First-principles data

When the initial uptake of HfCl4 after the inhibitor 3-hexyne (100 Pa; a layer with a one-molecule gap in each cell wherever it stays) on bare Cu(111) versus amorphous TiO2 with 4.1 OH per nm² (precursor at 10 Pa) is calculated with transition-state theory on optB88-vdW//r2SCAN+rVV10 (no better than guessing on published processes) (remark: r2SCAN+rVV10 missed its lab check on sticking probabilities; first steps on ideal surfaces, not a film's selectivity; one patch of a glass that a learned potential made; the limits are for a further step that takes 1 s or no time; this approach missed its lab check on selectivity; uptake on TiO2 is rough), the lower limit of log10 of the uptake rate on Cu(111) over that on TiO2 (150 °C) is -8.1, the lower limit of log10 of the uptake rate on Cu(111) over that on TiO2 (250 °C) is -9.6, the lower limit of log10 of the uptake rate on Cu(111) over that on TiO2 (350 °C) is -10.6, the upper limit of log10 of the uptake rate on Cu(111) over that on TiO2 (150 °C) is 0.0, the upper limit of log10 of the uptake rate on Cu(111) over that on TiO2 (250 °C) is 0.0 and the upper limit of log10 of the uptake rate on Cu(111) over that on TiO2 (350 °C) is 0.0.